compound; system; theory; remark; initial-state contribution to the O 1s binding energy shift from the average over O atoms in the defect-free film [eV]; initial-state chemical shift of the O 1s XPS binding energy from the same atom's defect-free value [eV]
non-crystalline In-Zn oxide of metal composition In:Zn = 1:1; "O atom (bonded to 3 In; 3.11 Å from the defect) at an O vacancy holding two H (charge 0; as two H on metals; the missing O was bonded to 3 In and 1 Zn; nearest metals Zn at 1.9 Å, In at 2.1 Å, In at 2.2 Å, In at 2.8 Å and In at 3.0 Å)"; r2SCAN; "not checked against measurements; a learned potential made the glass; with the core hole its sign may differ"; -0.07; 0.05